{"compound": "Hf2ZrAl", "space_group": "I4/mmm", "method": "r2SCAN", "bulk modulus [GPa]": 106}
{"compound": "rubidium dititanate", "space_group": "Cmce", "method": "r2SCAN", "bulk modulus [GPa]": 41}
{"compound": "Re2O7", "space_group": "P212121", "method": "r2SCAN", "bulk modulus [GPa]": 18}
{"compound": "BeGa2SnP4", "space_group": "I-4", "method": "r2SCAN", "bulk modulus [GPa]": 83}
{"compound": "Ba4Sm2Cu5SbO14", "space_group": "P4/mbm", "method": "r2SCAN", "bulk modulus [GPa]": 115}
{"compound": "Sr5LaV2O7N3", "space_group": "P21", "method": "r2SCAN", "bulk modulus [GPa]": 58}
{"compound": "ErTmAu2", "space_group": "P21/m", "method": "r2SCAN", "bulk modulus [GPa]": 97}
{"compound": "KHf2S4", "space_group": "Pmmn", "method": "r2SCAN", "bulk modulus [GPa]": 40}